When Hf(NEt2)4 adsorbed on bare Ru(0001) (coverage 0.63 per nm², intact) is calculated with r2SCAN+rVV10, the net charge of the adsorbed species by Bader partitioning is 0.03 e and the work function change upon adsorption is -1.84 eV.